Calculated properties

Q: What does HISS give for a regular Si-N bond near the interface of Si₃N₄-covered polar Al₀.₂₅Ga₀.₇₅N faces (1.1 Å into the amorphous Si3N4 from interface 2, the N face, (000-1), of Al0.25Ga0.75N against Si3N4, total charge 0, reaction: Si-N + H2O → Si-OH + H-N) (remark: one path at one site in one model; the bonds that change differ from those named; an end point may not be fully relaxed; may include a change elsewhere in the stack; the path dips below its end; not checked against measurements)?
A: The ΔE_rxn is -0.46 eV.

Q: What does collision-limit rate theory on ωB97M-V//ωB97X-D3(BJ) give for the gas-phase protolysis Rh(acac)(cod) + HN(CH3)2 → Rh(N(CH3)2)(cod) + Hacac (Hacac: acetylacetone (enol), acac: acetylacetonate, cod: 1,5-cyclooctadiene) (remark: this method missed its lab check on rates; no saddle was found, and the real rate may be far lower)?
A: The log₁₀ of an upper limit to the reaction efficiency per collision at 100 °C in the high-pressure limit is -21.4, the log₁₀ of an upper limit to the reaction efficiency per collision at 200 °C in the high-pressure limit is -16.6, the log₁₀ of an upper limit to the reaction efficiency per collision at 300 °C in the high-pressure limit is -13.5 and the log₁₀ of an upper limit to the reaction efficiency per collision at 400 °C in the high-pressure limit is -11.3.

Q: What does LAK on r2SCAN geometries give for an O atom (bonded to 2 In, 1 Ga and 1 Zn at 1.92 to 2.18 Å) in amorphous In-Ga-Zn-O (In:Ga:Zn = 1:2:1) (defect-free, quenched sample 7) (remark: such values missed their lab check; a learned potential made the glass; the sign means little, as η is near 1)?
A: The electric quadrupole coupling constant C_Q of the O-17 nucleus is -1.65 MHz.

Q: What does r2SCAN+rVV10 give for an isolated Al adatom on Ag(111) under 1.5% biaxial tensile strain?
A: The dTS(ad–Ag), shortest, lowest-barrier hop is 2.49 Å, the saddle-point height over the outermost atom of the clean surface, lowest-energy hopping path is 1.81 Å, the net Bader charge at the saddle point of the lowest-energy hopping path is 0.79 e and the adatom local spin magnetic moment, magnitude, by Hirshfeld analysis at the saddle of the minimum-barrier hop is 0.00 Bohr magnetons.

Q: What does ωB97X-D3(BJ) give for the reactant complex of the gas-phase protolysis Pt(MeCp)(CH3)F2 + HF → Pt(MeCp)F3 + CH4 (singlet)?
A: The H–C distance (bond formed in the reaction) is 3.44 Å and the H-C MBO (bond formed on reaction) is 0.00.

Q: What does r2SCAN+rVV10 give for the band of the antisymmetric Hf-O stretch of OH bonded to two Hf (one mode per cell) at the reacting site after the step O-H* + O-MoO2Cl* → (O)2MoO2* + HCl (earlier: MoO2Cl2 binds at O-H and loses Cl as HCl) on hydroxylated m-HfO₂(001) with 7.6 bridging OH/nm² (1.1 nm² cell) (remark: such values missed their lab check in r2SCAN+rVV10; the product may have lower forms; less sure, as it couples to atoms that were held)?
A: The harmonic normal-mode frequency is 602 cm⁻¹ and the harmonic vibrational frequency upon H-to-D isotopic substitution is 612 cm⁻¹.

Q: What does r2SCAN+rVV10 give for a C atom (in C9H21O3Ti; bonded to H, O and 2 C; one of 3 alike) of the adsorbed product of the step O-H* + Ti(OiPr)4 → O-Ti(OiPr)3* + iPrOH on (111) facet of In₂O₃ in the bixbyite structure, hydroxylated to 3.4 bridging OH per nm² (coverage 0.56 per nm²) (remark: the product may have lower forms)?
A: The bonded C–H distance is 1.10 Å, the bonded C–O distance is 1.45 Å, the d_C-C is 1.52 Å and the height relative to the topmost heavy atom of the surface before adsorption is 1.3 Å.

Task: estimate the r2SCAN result for an O atom (bonded to 2 Ga and 1 Zn; 3.25 Å from the defect) at interstitial H (charge +1; as a hydroxyl; nearest metals Ga at 2.3 Å, Ga at 2.3 Å, Zn at 2.4 Å, Ga at 2.7 Å and Zn at 3.0 Å) in amorphous Ga-Zn-O with Ga:Zn = 1:1 (remark: such values missed their lab check; a learned potential made the glass; includes a lasting rearrangement of the glass).
Answer: electric quadrupole coupling constant C_Q of the O-17 nucleus 6.58 MHz and asymmetry parameter of the nuclear quadrupole interaction 0.22

Q: What does HSE06 give for a C_N center in monoclinic Al7 B1 N8 (Cm, monoclinic) (an ordered alloy, on the 2a site with 1 B + 3 Al neighbours at a mean 1.83 Å) (remark: an unsure finite-size correction; the host's gap may be too narrow; not checked against measurements)?
A: The transition level (5+/3+) above Ev is 0.43 eV and the transition level (5+/3+) below Ec is 4.62 eV.

Q: What does G0W0@ωB97X-D3(BJ)//ωB97X-D3(BJ) give for gaseous ZrCp2Me (name: bis(cyclopentadienyl)(methyl)zirconium) (remark: not checked against measurements)?
A: The binding energy of occupied level 1 counted down from the HOMO, degenerate levels counted once is 5.7 eV, the binding energy of occupied level 2 counted down from the HOMO, degenerate levels counted once is 8.4 eV, the binding energy of occupied level 3 counted down from the HOMO, degenerate levels counted once is 8.8 eV, the binding energy of occupied level 4 counted down from the HOMO, degenerate levels counted once is 8.9 eV, the binding energy of occupied level 5 counted down from the HOMO, degenerate levels counted once is 9.3 eV and the binding energy of occupied level 6 counted down from the HOMO, degenerate levels counted once is 12.6 eV.

Q: What does HSE06 give for interstitial H in amorphous Sn-Zn oxide (Sn:Zn = 1:1) (155-atom sample no. 1, Fermi level at the conduction band minimum, against ½H2) (remark: a learned potential made the glass; not checked against measurements; includes a lasting rearrangement of the glass)?
A: The formation energy of a hydroxyl with two nearby trapped electrons at the most stable site in charge state -1 is -0.37 eV.

Q: What does r2SCAN on r2SCAN+rVV10 geometries give for a C atom (in CHF2; bonded to H and 2 F, and to N of the surface) of reacted CF2 (turned into CHF2 (with H from the slab, on N)) on Si(100)-(2×1), with one NH2 and one H on each dimer, and every NH2 on the same side of the row (coverage 0.85 per nm²) (remark: other products may be lower)?
A: The Bader effective charge of carbon in the ground state is 1.57 e.

Task: estimate the r2SCAN+rVV10 result for rock salt AlN with As on 8.33% of the anion sites (stress-free, Al48N44As4 cell) (remark: this method missed its lab check).
Answer: energy difference from the wurtzite phase, E − E_wurtzite 465.1 meV per formula unit

Q: What does HSE06 give for a Nb_Zr center in monoclinic zirconium(IV) oxide (net spin 0 μB at charge +1 and 1 μB at charge 0) (remark: such values missed their lab check)?
A: The E(q = +1, Req of q = 0) − E(q = +1, Req of q = +1) is 0.90 eV, the Huang–Rhys factor in charge state +1, starting from the geometry of charge state 0 is 14, the energy of the effective phonon mode at charge +1, 1D configuration coordinate for the +1/0 transition is 59 meV, the E(q = 0, Req of q = +1) − E(q = 0, Req of q = 0) is 0.90 eV, the Huang–Rhys factor in charge state 0, starting from the geometry of charge state +1 is 14 and the energy of the effective phonon mode at charge 0, 1D configuration coordinate for the +1/0 transition is 57 meV.

Q: What does transition-state theory with Eckart tunneling on ωB97M-V//ωB97X-D3(BJ) give for the gas-phase reaction SiH₂(N(CH₃)₂)(OH) + H₂O → SiH(N(CH₃)₂)(OH)₂ + H₂ (remark: this method missed its lab check on rates)?
A: The log₁₀[k∞(100 °C)/(cm³ molec⁻¹ s⁻¹)] is -30.6, the log₁₀[k∞(200 °C)/(cm³ molec⁻¹ s⁻¹)] is -27.2, the log₁₀[k∞(300 °C)/(cm³ molec⁻¹ s⁻¹)] is -25.0 and the log₁₀[k∞(400 °C)/(cm³ molec⁻¹ s⁻¹)] is -23.3.

Task: estimate the RPBE result for an ordered alloy with B on 1 of 4 Al sites in AlN (P63mc) (wurtzite structure, neutral Al3BN4 cell of symmetry Cm, B fills whole (0001) planes) (remark: B has broken a bond, so the cell is no longer wurtzite).
Answer: mean a-axis lattice parameter in terms of the host cell 3.151 Å, mean lattice constant b of the host's cell 2.905 Å, mean c lattice constant per host cell 4.923 Å, average angle β of the host's unit cell 85.37 degrees and mean interaxial angle γ of the host cell 117.45 degrees

Task: estimate the harmonic transition-state theory on optB88-vdW//rev-vdW-DF2 result for the reaction Ru(dmpd)2* → Ru(dmpd)* + dmpd* on Ru(10-15) precovered with 5.9 O per nm² (1.69 nm² cell, dmpd: 2,4-dimethylpentadienyl) (remark: the same calculation in rev-vdW-DF2 missed its lab check on clean surfaces' barriers; the layer rearranges into a higher form than its reference, and a lower one may exist; the search may have missed a lower arrangement of the layer; only an estimate, as no saddle converged; may be too fast, as any rise to the separated fragments isn't counted; DFT didn't follow the whole path).
Answer: log10(kf/s⁻¹) at 200 °C 9.7, log10(kf/s⁻¹) at 300 °C 10.6, log10(kf/s⁻¹) at 400 °C 11.2 and log10 of the reactive sticking coefficient at 300 °C, neglecting site blocking by the layer 0.0

Q: What does HSE06 give for O_i in a-Ga-Zn-O (Ga:Zn = 2:1) (remark: a learned potential made the glass; not checked against measurements; a lower hop is often missed)?
A: The standard deviation over sites of the lowest single-hop barrier (charge -2, the spare oxide ion moves on) is 0.39 eV.

Q: What does r2SCAN+rVV10 give for rock-salt Zn₀.₆₇Mg₀.₃₃O with 4.17% Al substitution and 2.08% compensating cation vacancies (both per cation site) (stress-free, one quasi-random Zn29Mg16Al2O48 cell)?
A: The average QTAIM atomic charge of Zn is 1.33 e, the average QTAIM atomic charge of Mg is 1.75 e, the average QTAIM atomic charge of Al is 2.58 e and the average QTAIM atomic charge of O is -1.49 e.

Q: What does r2SCAN give for a Be_N center in orthorhombic molybdenum mononitride (MoN) (Pnma, orthorhombic)?
A: The QTAIM atomic charge q(Be) is 1.23 e, the Be magnetic moment is 0 Bohr magnetons, the trace of the relaxation volume tensor is 3.7 Å³ and the minimum Be-Mo distance is 2.20 Å.

Q: What does G0W0@ωB97X-D3(BJ)//ωB97X-D3(BJ) give for gaseous SnCl3(NMe2) (name: trichloro(dimethylamido)tin)?
A: The binding energy of occupied level 1 counted down from the HOMO, degenerate levels counted once is 9.4 eV.

Q: What does transition-state theory with Eckart tunneling on ωB97M-V//ωB97X-D3(BJ) give for the gas-phase abstraction Mo(PhEt)2 + CH3 → Mo(cyclo[C(CHCH3)CHCHCHCHCH])(PhEt) + CH4 (PhEt: ethylbenzene) (remark: not checked against measurements)?
A: The log₁₀[k∞(100 °C)/(cm³ molec⁻¹ s⁻¹)] is -18.3, the log₁₀[k∞(200 °C)/(cm³ molec⁻¹ s⁻¹)] is -17.3, the log₁₀[k∞(300 °C)/(cm³ molec⁻¹ s⁻¹)] is -16.5 and the log₁₀[k∞(400 °C)/(cm³ molec⁻¹ s⁻¹)] is -15.9.

Task: estimate the B2GP-PLYP-D3(BJ)//ωB97X-D3(BJ) result for the gas-phase dissociation NbCl5(NMe3) → NbCl5 + NMe3 (remark: not checked against measurements).
Answer: bond dissociation energy (BDE) at 0 K 1.06 eV

Task: estimate the LAK with a full core hole on r2SCAN geometries result for an O atom (neighbours Ga at 1.84 Å (which has 4 O), Ga at 1.86 Å (4 O), In at 2.15 Å (5 O)) in amorphous In-Ga-O with In:Ga = 1:5 (defect-free, quenched sample 6, 1 eV broadening, energy scale calibrated to ZnO's measured peak) (remark: not checked against measurements; a learned potential made the glass).
Answer: maximum cross-section σ_max of the 1st of 2 O K-edge absorption peaks 1.12 Mb and cross section at the 2nd of 2 maxima in the O K-edge NEXAFS 1.05 Mb